Compound  Case  Method  Remark  Core-level C 1s binding energy (from the vacuum level of the adsorbate-free surface, calibrated to one measured line) [eV]
amorphous Al2O3 with 7.2 OH per nm²  C atom (bonded to 2 H, N and C; one of 4 alike) of intact adsorbed Hf(NEtMe)4, coverage 0.45 per nm²  HSE06 ΔSCF on r²SCAN+rVV10 geometries  its lab check passed, but had no case like this; one small patch, and a learned potential made the glass; the surface is metastable, as it has a lower form; at best metastable, as a reacted form is lower  290.65
α-cristobalite SiO2(101) surface with 4.9 single silanol groups per nm²  C atom (in a molecule with no bond to the surface; bonded to 3 H and C; one of 3 alike) of intact adsorbed PEt3, θ = 0.61 nm⁻²  HSE06 ΔSCF on r²SCAN+rVV10 geometries  its lab check passed, but had no case like this  290.32
hydroxylated monoclinic HfO2(001), with 7.6 bridging OH per nm²  C atom (bonded to 2 O and C) of intact adsorbed acetic acid, coverage 0.95 per nm²  r²SCAN ΔSCF on r²SCAN+rVV10 geometries  its lab check passed, but had no case like this; at best metastable, as a reacted form is lower; less sure, as electrons probably drifted into a level that the hole pulls down  294.62